Calculated properties

Ca2NiCu3Ge4 (P-4m2)
functional: DFT-r2SCAN
germanium 4p occupation number per atom: 3.4
band center ε_4p − E_F of occupied Ge states: -3.18 eV

Hf2Mn3Ge (P63/mmc)
functional: DFT-r2SCAN
hafnium 5d occupation number per atom: 3.1
band center ε_5d − E_F of occupied Hf states: -1.99 eV
manganese 3d occupation number per atom: 5.7
band center ε_3d − E_F of occupied Mn states: -2.42 eV
germanium 4s occupation number per atom: 1.4
band center ε_4s − E_F of occupied Ge states: -9.55 eV

LiTlAgCl₅ (No. 15)
functional: r2SCAN+rVV10
thallium 6s occupation number per atom: 1.0
occupied Tl 6s band centre relative to the VBM: -6.63 eV
thallium 6p occupation number per atom: 1.3
silver 4d occupation number per atom: 9.9
occupied Ag 4d band centre relative to the VBM: -1.58 eV
chlorine 3p occupation number per atom: 5.5

Cs₂KRuF₆ (No. 225)
functional: DFT-r2SCAN
cesium 5p occupation number per atom: 5.9
occupied Cs 5p band centre relative to the VBM: -8.41 eV
potassium 3p occupation number per atom: 6.0
occupied K 3p band centre relative to the VBM: -13.31 eV
ruthenium 4d occupation number per atom: 6.0
occupied Ru 4d band centre relative to the VBM: -2.30 eV

Ca₂TiIrO₆ (No. 14)
functional: DFT-r2SCAN
titanium 3d occupation number per atom: 2.1
band center ε_3d − E_F of occupied Ti states: -4.75 eV
iridium 5d occupation number per atom: 6.7
band center ε_5d − E_F of occupied Ir states: -3.79 eV
oxygen 2p occupation number per atom: 5.1
band center ε_2p − E_F of occupied O states: -4.15 eV

LaTi₃O₇ (No. 11)
functional: r2SCAN+U
oxygen 2p occupation number per atom: 4.9
occupied O 2p band centre relative to the VBM: -4.91 eV

Ag2HgGeTe2Se2 (Fmm2)
functional: r2SCAN+rVV10
silver 4d occupation number per atom: 9.8
band center ε_4d − E_F of occupied Ag states: -3.97 eV
mercury 5d occupation number per atom: 10
band center ε_5d − E_F of occupied Hg states: -7.18 eV
germanium 4s occupation number per atom: 1.4
band center ε_4s − E_F of occupied Ge states: -9.95 eV

La₂YAu (No. 44)
functional: DFT-r2SCAN
lanthanum 5d occupation number per atom: 2.3
band center ε_5d − E_F of occupied La states: -1.17 eV
lanthanum 4f occupation number per atom: 0.1
band center ε_4f − E_F of occupied La states: -0.96 eV
yttrium 4d occupation number per atom: 1.9
band center ε_4d − E_F of occupied Y states: -1.18 eV

KFeTiSe3 (P21/m)
functional: DFT-r2SCAN
potassium 3p occupation number per atom: 6.0
band center ε_3p − E_F of occupied K states: -14.82 eV
iron 3d occupation number per atom: 6.5
band center ε_3d − E_F of occupied Fe states: -3.32 eV
titanium 3d occupation number per atom: 2.7
band center ε_3d − E_F of occupied Ti states: -2.66 eV

CaCo₄Ge₆ (No. 121)
functional: DFT-r2SCAN
cobalt 3d occupation number per atom: 8.0
band center ε_3d − E_F of occupied Co states: -2.17 eV
germanium 4s occupation number per atom: 1.5
band center ε_4s − E_F of occupied Ge states: -9.08 eV
germanium 4p occupation number per atom: 2.8
band center ε_4p − E_F of occupied Ge states: -3.92 eV

AgNpO₂(SeO₃) (No. 2)
functional: r2SCAN+U
silver 4d occupation number per atom: 9.9
occupied Ag 4d band centre relative to the VBM: -1.59 eV
neptunium 6d occupation number per atom: 1.5
occupied Np 6d band centre relative to the VBM: -4.03 eV
neptunium 5f occupation number per atom: 3.7
occupied Np 5f band centre relative to the VBM: -1.29 eV

KSrHgSb (No. 216)
functional: r2SCAN+rVV10
antimony 5p occupation number per atom: 4.8
occupied Sb 5p band centre relative to the VBM: -0.97 eV

La8NiSn2 (C2/m)
functional: DFT-r2SCAN
tin 5s occupation number per atom: 1.3
band center ε_5s − E_F of occupied Sn states: -7.25 eV
tin 5p occupation number per atom: 2.8
band center ε_5p − E_F of occupied Sn states: -2.03 eV

AgGa₂Al₉ (No. 123)
functional: DFT-r2SCAN
aluminum 3p occupation number per atom: 2.0
band center ε_3p − E_F of occupied Al states: -4.41 eV

Ba₃In₃Ga₈ (No. 71)
functional: DFT-r2SCAN
gallium 4s occupation number per atom: 1.2
band center ε_4s − E_F of occupied Ga states: -6.08 eV
gallium 4p occupation number per atom: 2.2
band center ε_4p − E_F of occupied Ga states: -2.94 eV

Mg₃MnSe₄ (No. 13)
functional: DFT-r2SCAN
manganese 3d occupation number per atom: 5.3
occupied Mn 3d band centre relative to the VBM: -2.90 eV
selenium 4p occupation number per atom: 5.4
occupied Se 4p band centre relative to the VBM: -2.67 eV

Hg4CdTe5 (P3m1)
functional: r2SCAN+rVV10
mercury 5d occupation number per atom: 10
band center ε_5d − E_F of occupied Hg states: -7.05 eV
cadmium 4d occupation number per atom: 10
band center ε_4d − E_F of occupied Cd states: -8.72 eV
tellurium 5s occupation number per atom: 1.9
band center ε_5s − E_F of occupied Te states: -11.31 eV

MgIrZnSi (No. 187)
functional: DFT-r2SCAN
iridium 5d occupation number per atom: 8.4
band center ε_5d − E_F of occupied Ir states: -3.40 eV
zinc 3d occupation number per atom: 10
band center ε_3d − E_F of occupied Zn states: -7.49 eV
silicon 3p occupation number per atom: 3.3
band center ε_3p − E_F of occupied Si states: -4.02 eV

Ti₁₂CuIn₃ (No. 123)
functional: DFT-r2SCAN
indium 5p occupation number per atom: 2.8
band center ε_5p − E_F of occupied In states: -2.49 eV

LiCa₃SbO₆ (No. 167)
functional: DFT-r2SCAN
antimony 5s occupation number per atom: 0.6
occupied Sb 5s band centre relative to the VBM: -7.04 eV
antimony 5p occupation number per atom: 1.1
occupied Sb 5p band centre relative to the VBM: -3.92 eV
oxygen 2p occupation number per atom: 5.3
occupied O 2p band centre relative to the VBM: -1.63 eV

C₁₃H₁₄N₃O₄P (No. 5)
functional: r2SCAN+rVV10
oxygen 2p occupation number per atom: 5.0
occupied O 2p band centre relative to the VBM: -4.19 eV
nitrogen 2p occupation number per atom: 3.6
occupied N 2p band centre relative to the VBM: -6.12 eV

YNi₄Rh₂ (No. 139)
functional: DFT-r2SCAN
yttrium 4d occupation number per atom: 2.3
band center ε_4d − E_F of occupied Y states: -2.86 eV
nickel 3d occupation number per atom: 8.8
band center ε_3d − E_F of occupied Ni states: -1.87 eV
rhodium 4d occupation number per atom: 8.3
band center ε_4d − E_F of occupied Rh states: -3.10 eV

YScCr₂B₈ (No. 26)
functional: DFT-r2SCAN
yttrium 4d occupation number per atom: 2.1
band center ε_4d − E_F of occupied Y states: -4.09 eV
scandium 3d occupation number per atom: 1.8
band center ε_3d − E_F of occupied Sc states: -3.24 eV
chromium 3d occupation number per atom: 5.0
band center ε_3d − E_F of occupied Cr states: -2.67 eV

NdNi₂B₂C (No. 139)
functional: DFT-r2SCAN
neodymium 5d occupation number per atom: 2.1
band center ε_5d − E_F of occupied Nd states: -3.68 eV
nickel 3d occupation number per atom: 8.8
band center ε_3d − E_F of occupied Ni states: -2.38 eV
boron 2p occupation number per atom: 2.6
band center ε_2p − E_F of occupied B states: -4.70 eV

Sc₂FeNiGa₄ (No. 38)
functional: DFT-r2SCAN
scandium 3d occupation number per atom: 1.9
band center ε_3d − E_F of occupied Sc states: -1.96 eV
iron 3d occupation number per atom: 6.8
band center ε_3d − E_F of occupied Fe states: -2.40 eV
nickel 3d occupation number per atom: 8.9
band center ε_3d − E_F of occupied Ni states: -2.03 eV

LaYCo₂ (No. 38)
functional: DFT-r2SCAN
lanthanum 5d occupation number per atom: 2.4
band center ε_5d − E_F of occupied La states: -1.77 eV
lanthanum 4f occupation number per atom: 0.2
band center ε_4f − E_F of occupied La states: -1.32 eV
yttrium 4d occupation number per atom: 2.0
band center ε_4d − E_F of occupied Y states: -1.77 eV

Hf₃Ni₄As₄ (No. 6)
functional: DFT-r2SCAN
arsenic 4p occupation number per atom: 3.8
band center ε_4p − E_F of occupied As states: -4.61 eV

SrAgZn₂Sn (No. 44)
functional: DFT-r2SCAN
tin 5p occupation number per atom: 3.9
band center ε_5p − E_F of occupied Sn states: -2.28 eV

Ba₄YMg₅ (No. 123)
functional: DFT-r2SCAN
barium 5p occupation number per atom: 6.0
band center ε_5p − E_F of occupied Ba states: -14.19 eV
yttrium 4d occupation number per atom: 2.5
band center ε_4d − E_F of occupied Y states: -0.97 eV

ScFeNi2C (P4/mmm)
functional: DFT-r2SCAN
scandium 3d occupation number per atom: 1.9
band center ε_3d − E_F of occupied Sc states: -2.48 eV
iron 3d occupation number per atom: 6.7
band center ε_3d − E_F of occupied Fe states: -2.29 eV
nickel 3d occupation number per atom: 8.8
band center ε_3d − E_F of occupied Ni states: -2.25 eV

Mo₆Fe₆C (No. 227)
functional: DFT-r2SCAN
molybdenum 4d occupation number per atom: 5.2
band center ε_4d − E_F of occupied Mo states: -2.68 eV
iron 3d occupation number per atom: 6.7
band center ε_3d − E_F of occupied Fe states: -2.79 eV
carbon 2p occupation number per atom: 3.2
band center ε_2p − E_F of occupied C states: -4.98 eV

Sc₃Sn₇ (No. 65)
functional: DFT-r2SCAN
scandium 3d occupation number per atom: 2.0
band center ε_3d − E_F of occupied Sc states: -1.83 eV
tin 5s occupation number per atom: 1.5
band center ε_5s − E_F of occupied Sn states: -7.32 eV
tin 5p occupation number per atom: 2.7
band center ε_5p − E_F of occupied Sn states: -3.34 eV